First-principles data

When Al3PAs2 (space group P3m1) is calculated with PET-OMAD-S (machine-learned potential), the elastic constant C44 is 32.31 GPa, the Poisson's ratio (Hill average) is 0.280, the Vickers hardness (empirical estimate) is 5.610 GPa, the longitudinal speed of sound in a polycrystal is 6.084 km/s, the transverse speed of sound in a polycrystal is 3.362 km/s and the elastic Debye temperature is 397.8 K.

When Ga$_5$AlPBi$_5$ (space group P3m1) is calculated with PET-OMat-S (machine-learned potential), the elastic constant C44 is 17.93 GPa, the Poisson's ratio (Hill average) is 0.265, the longitudinal speed of sound in a polycrystal is 3.186 km/s, the transverse speed of sound in a polycrystal is 1.802 km/s and the elastic Debye temperature is 188.9 K.

We ran EAM (force field) on ZrNiAl (space group P6$_3$/mmc) and found that its elastic constant C44 is 15.75 GPa and its Poisson's ratio (Hill average) is 0.416.

We ran PBEsol on RuIrGe$_2$ (space group P4/mmm) and found that its elastic constant C44 is 74.65 GPa, its Drude plasma energy (mean over directions) is 6.465 eV, its Drude plasma energy (in the basal plane) is 6.506 eV, its Drude plasma energy (along c) is 6.381 eV, its resistivity times mean free path, ρλ (mean over directions) is 8.880 10⁻¹⁶ Ω m² and its resistivity times mean free path, ρλ (in the basal plane) is 8.314 10⁻¹⁶ Ω m².

When Cu$_2$ZnCl$_4$ (space group I$\bar{4}$2m) is calculated with MACE-MPA-0+D3(BJ) (machine-learned potential), the elastic constant C44 is 17.65 GPa, the Poisson's ratio (Hill average) is 0.336, the longitudinal speed of sound in a polycrystal is 3.257 km/s, the transverse speed of sound in a polycrystal is 1.620 km/s and the elastic Debye temperature is 197.4 K.

We ran PET-MAD-S 1.6+D3(BJ) (machine-learned potential) on Mg5Zn2O7 (space group I4/mmm) and found that its elastic constant C44 is 133.5 GPa, its Poisson's ratio (Hill average) is 0.216, its longitudinal speed of sound in a polycrystal is 8.456 km/s, its transverse speed of sound in a polycrystal is 5.088 km/s and its elastic Debye temperature is 797.3 K.

When KLaHf$_2$O$_6$ (space group P4/mmm) is calculated with SevenNet-0 (machine-learned potential), the elastic constant C44 is 72.21 GPa, the Poisson's ratio (Hill average) is 0.278, the longitudinal speed of sound in a polycrystal is 6.184 km/s, the transverse speed of sound in a polycrystal is 3.428 km/s and the elastic Debye temperature is 471.1 K.

We ran PET-MAD-S 1.6 (machine-learned potential) on MgSc$_3$Ir$_2$ (space group P4/mmm) and found that its elastic constant C44 is 54.85 GPa, its Poisson's ratio (Hill average) is 0.309, its longitudinal speed of sound in a polycrystal is 3.836 km/s, its transverse speed of sound in a polycrystal is 2.018 km/s and its elastic Debye temperature is 250.6 K.

When Ca4BiTe2Br (space group I4/mmm) is calculated with MACE-MPA-0 (machine-learned potential), the elastic constant C44 is 15.38 GPa, the Poisson's ratio (Hill average) is 0.222, the longitudinal speed of sound in a polycrystal is 3.536 km/s, the transverse speed of sound in a polycrystal is 2.114 km/s and the elastic Debye temperature is 217.4 K.

We ran PBEsol on FeRhF6 (space group R-3) and found that its elastic constant C44 is 56.45 GPa, its largest spin moment on one atom is 3.886 μB, its Poisson's ratio (Hill average) is 0.123, its longitudinal speed of sound in a polycrystal is 4.158 km/s, its transverse speed of sound in a polycrystal is 2.725 km/s and its elastic Debye temperature is 384.2 K.

We ran MACE-MPA-0 (machine-learned potential) on MgVN$_2$ (space group R$\bar{3}$m) and found that its elastic constant C44 is 96.55 GPa, its Poisson's ratio (Hill average) is 0.245, its longitudinal speed of sound in a polycrystal is 8.222 km/s, its transverse speed of sound in a polycrystal is 4.776 km/s and its elastic Debye temperature is 749.4 K.

We ran PBEsol on Sr$_3$CdC$_4$N$_8$ (space group R$\bar{3}$m) and found that its elastic constant C44 is 5.87 GPa, its highest zone-centre vibration of the computed cell is 2074 cm⁻¹, its energy of mixing from CdCN2 and SrCN2 in the R-3m structure is 17.02 meV/atom and its Poisson's ratio (Hill average) is 0.395.

When aluminum thiophosphate (space group I$\bar{4}$) is calculated with MACE-MPA-0 (machine-learned potential), the elastic constant C44 is 22.25 GPa, the Poisson's ratio (Hill average) is 0.231, the longitudinal speed of sound in a polycrystal is 4.549 km/s, the transverse speed of sound in a polycrystal is 2.691 km/s and the elastic Debye temperature is 310.3 K.

We ran PET-OMAD-S (machine-learned potential) on Cs$_3$RbSe$_2$ (space group P$\bar{4}$m2) and found that its elastic constant C44 is 3.84 GPa, its Poisson's ratio (Hill average) is 0.359, its longitudinal speed of sound in a polycrystal is 2.300 km/s, its transverse speed of sound in a polycrystal is 1.079 km/s and its elastic Debye temperature is 100.8 K.

We ran PET-OMat-S (machine-learned potential) on YIn$_2$GaN$_4$ (space group P$\bar{4}$2m) and found that its elastic constant C44 is 64.74 GPa, its Poisson's ratio (Hill average) is 0.325, its longitudinal speed of sound in a polycrystal is 5.587 km/s, its transverse speed of sound in a polycrystal is 2.845 km/s and its elastic Debye temperature is 380.8 K.

We ran PET-OMat-S (machine-learned potential) on BaAuCuGe$_2$ (space group I$\bar{4}$m2) and found that its elastic constant C44 is 7.52 GPa, its Poisson's ratio (Hill average) is 0.382, its longitudinal speed of sound in a polycrystal is 3.208 km/s, its transverse speed of sound in a polycrystal is 1.401 km/s and its elastic Debye temperature is 167.8 K.

When Ru5Cu3 (space group P-6m2) is calculated with PET-OMAD-S (machine-learned potential), the elastic constant C44 is 88.15 GPa, the Poisson's ratio (Hill average) is 0.288, the longitudinal speed of sound in a polycrystal is 5.846 km/s, the transverse speed of sound in a polycrystal is 3.189 km/s and the elastic Debye temperature is 452.5 K.

We ran PET-MAD-S 1.6 (machine-learned potential) on K$_3$Ca$_2$F$_7$ (space group I4/mmm) and found that its elastic constant C44 is 16.75 GPa, its Poisson's ratio (Hill average) is 0.273, its longitudinal speed of sound in a polycrystal is 5.585 km/s, its transverse speed of sound in a polycrystal is 3.120 km/s and its elastic Debye temperature is 396.1 K.

We ran rigid-ion Morse (force field) on ZnAl$_2$SnO$_6$ (space group R3) and found that its elastic constant C44 is 81.38 GPa, its Poisson's ratio (Hill average) is 0.295, its longitudinal speed of sound in a polycrystal is 7.645 km/s, its transverse speed of sound in a polycrystal is 4.119 km/s and its elastic Debye temperature is 642.5 K.

When Sn$_2$GeSi (space group P$\bar{6}$m2) is calculated with LDA, the elastic constant C44 is 33.17 GPa, the Poisson's ratio (Hill average) is 0.230, the Vickers hardness (empirical estimate) is 6.055 GPa, the longitudinal speed of sound in a polycrystal is 4.643 km/s, the transverse speed of sound in a polycrystal is 2.751 km/s and the elastic Debye temperature is 304.3 K.

When TiAgAl2 (space group P4/mmm) is calculated with PET-OMAD-S (machine-learned potential), the elastic constant C44 is 70.91 GPa, the Poisson's ratio (Hill average) is 0.289, the longitudinal speed of sound in a polycrystal is 5.647 km/s, the transverse speed of sound in a polycrystal is 3.078 km/s and the elastic Debye temperature is 406.9 K.

We ran PET-MAD-S 1.6 (machine-learned potential) on CaScS$_2$ (space group P4/mmm) and found that its elastic constant C44 is 37.12 GPa, its Poisson's ratio (Hill average) is 0.238, its longitudinal speed of sound in a polycrystal is 6.775 km/s, its transverse speed of sound in a polycrystal is 3.971 km/s and its elastic Debye temperature is 481.3 K.

We ran LDA on CdAlSbS (space group R3m) and found that its elastic constant C44 is 21.10 GPa, its Poisson's ratio (Hill average) is 0.315, its longitudinal speed of sound in a polycrystal is 4.457 km/s, its transverse speed of sound in a polycrystal is 2.318 km/s and its elastic Debye temperature is 261.0 K.

When Ru$_2$Ni (space group I4/mmm) is calculated with PET-OMat-S (machine-learned potential), the elastic constant C44 is 170.3 GPa, the Poisson's ratio (Hill average) is 0.283, the longitudinal speed of sound in a polycrystal is 6.067 km/s, the transverse speed of sound in a polycrystal is 3.336 km/s and the elastic Debye temperature is 471.8 K.

When Cu$_3$VSSe$_3$ (space group R3m) is calculated with PET-OMAD-S+D3(BJ) (machine-learned potential), the elastic constant C44 is 27.80 GPa, the Poisson's ratio (Hill average) is 0.282, the longitudinal speed of sound in a polycrystal is 3.792 km/s, the transverse speed of sound in a polycrystal is 2.091 km/s and the elastic Debye temperature is 259.5 K.

We ran HISS on YLaPdCu (space group F$\bar{4}$3m) and found that its elastic constant C44 is 15.86 GPa, its Poisson's ratio (Hill average) is 0.363, its longitudinal speed of sound in a polycrystal is 3.720 km/s, its transverse speed of sound in a polycrystal is 1.727 km/s and its elastic Debye temperature is 202.3 K.

We ran BEEF-vdW on strontium trisulfide (space group P$\bar{4}$2$_1$m) and found that its elastic constant C44 is 15.62 GPa, its Poisson's ratio (Hill average) is 0.261, its longitudinal speed of sound in a polycrystal is 4.347 km/s, its transverse speed of sound in a polycrystal is 2.474 km/s and its elastic Debye temperature is 286.1 K.

When Ti$_2$Pt$_2$PbSi (space group R3m) is calculated with PET-OMat-S (machine-learned potential), the elastic constant C44 is 54.37 GPa, the Poisson's ratio (Hill average) is 0.324, the longitudinal speed of sound in a polycrystal is 4.498 km/s, the transverse speed of sound in a polycrystal is 2.296 km/s and the elastic Debye temperature is 286.4 K.

When Mg4Zn2In (space group R-3m) is calculated with PET-MAD-S 1.6 (machine-learned potential), the elastic constant C44 is 13.51 GPa, the Poisson's ratio (Hill average) is 0.397, the longitudinal speed of sound in a polycrystal is 3.808 km/s, the transverse speed of sound in a polycrystal is 1.573 km/s and the elastic Debye temperature is 193.4 K.

We ran BEEF-vdW on MgTaNi$_2$ (space group Fm$\bar{3}$m) and found that its elastic constant C44 is 79.54 GPa, its Poisson's ratio (Hill average) is 0.321, its longitudinal speed of sound in a polycrystal is 4.993 km/s, its transverse speed of sound in a polycrystal is 2.563 km/s and its elastic Debye temperature is 352.4 K.

We ran GFN1-xTB (tight binding) on Ag8Ga (space group I4/mmm) and found that its elastic constant C44 is 27.30 GPa, its Poisson's ratio (Hill average) is 0.417, its longitudinal speed of sound in a polycrystal is 3.624 km/s, its transverse speed of sound in a polycrystal is 1.370 km/s and its elastic Debye temperature is 174.5 K.

When strontium tellurate (space group R$\bar{3}$m) is calculated with MACE-MPA-0 (machine-learned potential) (remark: doubtful: the cell is unstable against strain in DFT), the elastic constant C44 is 76.58 GPa, the Poisson's ratio (Hill average) is 0.348, the longitudinal speed of sound in a polycrystal is 5.404 km/s, the transverse speed of sound in a polycrystal is 2.607 km/s and the elastic Debye temperature is 366.6 K.